Within r2SCAN+rVV10, Hf4C3Sb in P6_3/mmc is found to have a magnetic moment of 0.00 μB/atom. Within r2SCAN+rVV10, Tl2CdCl8 in C2/m is found to have a G-modulus of 8 GPa and a Young's modulus (Y) of 21 GPa. B2 LiMg was studied in r2SCAN meta-GGA, where its calculated density equals 1.28 g cm⁻³, its E_hull (compound itself excluded from the hull) equals -3 meV/atom and its electronic density of states at the Fermi level N(EF) equals 0.39 per eV per atom. Within r2SCAN+rVV10, CoCd3Zn4Sn8Sb16 in I-4 is found to have an E_form of -0.03 eV per atom. Within r2SCAN+D4, BiGeTe3 in P-31m is found to have a volume of 34.5 Å³/atom. The (110) surface of AgAlSnS4 in P4_322 was studied in r2SCAN meta-GGA, where its E_vac − E_VBM equals 5.76 eV. Within r2SCAN+rVV10, marcasite-type OsP2 in Pnnm is found to have a G-modulus of 174 GPa and a Young's modulus (Y) of 416 GPa. Within r2SCAN meta-GGA, the (310) surface of CuAl2-type Ta2Ni (ISPIN = 1) is found to have a surface energy of 3.02 J/m². Hf15SiO32 in P1 was studied in r2SCAN meta-GGA, where its bulk elastic modulus equals 173 GPa. KZn4P3 in R-3m was studied in DD-r2SCANH with spin-orbit coupling, where its calculated band-gap energy equals 1.27 eV. Ti3NbC2 in R-3m was studied in DFT-LDA, where its bulk elastic modulus equals 172 GPa. Within HSE06 hybrid DFT, Sc2SiS in Cmcm is found to have a volume of 17.8 Å³/atom.